Simulation summary

When cubic WCo<sub>2</sub>Al [Fm-3m] (NSP calculation) is calculated with PBEsol (remark: doubtful), the DOS within ~0.4 eV of E<sub>F</sub> is 1.302 states/eV per atom.

We ran PBEsol on Ti2V2CN [C2/m] (+1% biaxial strain in the (001) plane, other dimensions held) and found that its DOS within ~0.4 eV of E<sub>F</sub> is 0.638 states/eV per atom, its elastic strain energy is 3.872 meV/atom and its average in-plane stress (σ<sub>xx</sub> + σ<sub>yy</sub>)/2 (tensile > 0) is 5.418 GPa.